Calculated properties

Task: estimate the transition-state theory on r2SCAN+rVV10 result for the reaction O-Zr(C5H5)(NMe2)2* + O3 → O-Zr(C5H5)(NMe2)(NMeCH2-OOOH)* (oxidant's insertion; following O-H* + ZrCp(NMe2)3 → O-Zr(C5H5)(NMe2)2* + HNMe2; the grafted Zr is bonded to one O of the surface) on low-cristobalite SiO2(101) with 4.9 single silanol groups per square nanometre (1.63 nm² supercell) (remark: not checked against measurements; a lower path may exist; an electron probably moves on adsorption; one determinant describes ozone poorly; the surface has already gained unpaired spins).
Answer: base-10 logarithm of the rate constant (s⁻¹) at 100 °C, with the adsorbed state as the initial state 6.5, base-10 logarithm of the rate constant (s⁻¹) at 200 °C, with the adsorbed state as the initial state 7.7, base-10 logarithm of the rate constant (s⁻¹) at 300 °C, with the adsorbed state as the initial state 8.4 and base-10 logarithm of the rate constant (s⁻¹) at 400 °C, with the adsorbed state as the initial state 9.0

Task: estimate the transition-state theory on HSE06-D3(BJ)//r2SCAN+rVV10 result for the reaction C2H4(g) → C2H4* (addition to dangling bonds; one C atom bonds to each site) at the two atoms of one dimer (bare Si and bare Si) on otherwise Cl-terminated Si(001)-(2×1) (cell area 2.36 nm²) (remark: r2SCAN+rVV10 missed its lab check on barriers).
Answer: log_10 k(400 °C) for barrier crossing by the adsorbed reactant (k in s⁻¹) 12.0, log_10 k(600 °C) for barrier crossing by the adsorbed reactant (k in s⁻¹) 12.1, log_10 k(800 °C) for barrier crossing by the adsorbed reactant (k in s⁻¹) 12.1 and log_10 k(1000 °C) for barrier crossing by the adsorbed reactant (k in s⁻¹) 12.2